Simulation summary

At the GLLB-SC level, cubic ZrBaO₃ (space group Pm-3m, no. 221) (under 6 GPa pressure) (remark: doubtful) shows a hole eff. mass (directional harmonic avg.) of 1.489 m0.